HSE06 predicts that a Pb substitutional on Ga in wurtzite gallium nitride (P63mc) (0 charge state, S = 1/2, near-C3v symmetry) has a net unpaired spin on all gallium atoms combined of 0.03 electrons, a net unpaired spin on all nitrogen atoms combined of 0.79 electrons and a net unpaired spin on all lead atoms combined of 0.19 electrons. HSE06 predicts that Hf on In's site next to Li on Zn's site in InGaZnO4 (P2/m) (Ga and Zn ordered in rows, charge +1, spin 1/2, on the In site with 6 O at a mean 2.19 Å, about C1 symmetry) has a net unpaired spin on all gallium atoms combined of -0.02 electrons, a net unpaired spin on all hafnium atoms combined of 0.00 electrons, a net unpaired spin on all indium atoms combined of 0.00 electrons, a net unpaired spin on all lithium atoms combined of 0.00 electrons, a net unpaired spin on all oxygen atoms combined of 1.02 electrons and a net unpaired spin on all zinc atoms combined of 0.01 electrons. r2SCAN on HSE06 geometries predicts that Hf on Ga's site in zinc-blende GaP (F-43m) (charge 0, spin 1/2, about D2 symmetry) has a net unpaired spin on all gallium atoms combined of 0.20 electrons, a net unpaired spin on all hafnium atoms combined of 0.53 electrons and a net unpaired spin on all phosphorus atoms combined of 0.27 electrons.